{"formula": "pristine Mo(110)", "case": "reaction Ta(NMe2)5 → Ta(NMe2)4* + NMe2* (Ta(NMe2)5 = pentakis(dimethylamido)tantalum), in-plane cell area 1.12 nm²", "xc": "RPBE//r2SCAN+rVV10", "remark": "not checked against measurements", "energy of the adsorbed products relative to the separated reactants, with surface annealing [eV]": 0.55}
{"formula": "CCHCH2CCCHCHC* → CCH2CHC* + CCHCHC* on CN-precovered Ru(0001) (2.0 CN/nm²)", "case": "slab cell with a surface area of 1.02 nm²", "xc": "rev-vdW-DF2", "remark": "not checked against measurements; close to its periodic image, so may depend on the cell's size", "surface reaction energy ΔE, each adsorbate in its own cell [eV]": -0.46}
{"formula": "reaction CH2OH* → CH2* + OH* on Si/Ti-terminated C54-TiSi2(131) (axes a < b < c)", "xc": "rev-vdW-DF2", "remark": "not checked against measurements", "surface reaction energy ΔE, each adsorbate in its own cell [eV]": -1.59}
{"formula": "O2* → 2 O* on O-precovered Rh(111) (9.9 O/nm²)", "case": "slab cell with a surface area of 1.01 nm²", "xc": "RPBE//rev-vdW-DF2", "remark": "not checked against measurements; the layer rearranges into a higher form than its reference, and a lower one may exist; the search may have missed a lower arrangement of the layer", "surface reaction energy ΔE, each adsorbate in its own cell [eV]": -0.87}
{"formula": "MgSiO3 with an amorphous structure", "case": "reaction Si-O + NH3 → Si-NH2 + H-O of one molecule with one Si-O bond, for one representative 1.63 Å Si–O bond, attacked Si coordinated by 4 O, leaving O by 2 Si, Si–O–Si angle 125°", "xc": "r2SCAN on r2SCAN+rVV10 geometries", "remark": "the same calculation in r2SCAN+rVV10 missed its lab check on reaction energies; a learned potential made the glass; other bonds change too; the search is unsure in glasses with a metal", "overall reaction energy from the free gas molecule and guest-free glass to the product (negative if downhill) [eV]": 1.96}
{"formula": "amorphous SiOCN network in which 11% of the atoms are hydrogen (simulation cell Si40O40N18C10H14)", "case": "reaction Si-O + H2 → Si-H + H-O of one molecule with one Si-O bond, at one 1.66 Å bond picked for a low product, with the attacked Si bonded to 2 O, 1 N and 1 C, and the leaving O to 2 Si at an angle of 172° to the bond", "xc": "r2SCAN+rVV10", "remark": "this method missed its lab check on reaction energies; the glass is a bond-switching model", "overall reaction energy from the free gas molecule and guest-free glass to the product (negative if downhill) [eV]": 0.03}
{"formula": "amorphous SiO2 surface bearing 4.1 OH groups per nm²", "case": "reaction [C4H11O2Si]* + Ru(tmm)(CO)3 → [C4H11O2Si]Ru(tmm)(CO)2* + CO (Ru(tmm)(CO)3 = tricarbonyl(trimethylenemethane)ruthenium) at a full inhibitor layer of butyltrihydroxysilane (bound by Si(nBu)(OH)3 + H* → SiC4H11O2* + H2O; 2.8 per nm²), in-plane cell area 1.45 nm²", "xc": "r2SCAN+rVV10", "remark": "not checked against measurements; one patch of a glass that a learned potential made; the separated products may be too high; the slab has a lower form", "overall reaction energy, separated reactants to separated products [eV]": 0.93}
{"formula": "Mo(NH3)F* decomposition to Mo(NH3)* + F* over Mo/N-terminated β-Mo2N(001)", "xc": "rev-vdW-DF2", "remark": "this method puts whole depositions too far uphill", "surface reaction energy ΔE, each adsorbate in its own cell [eV]": 0.21}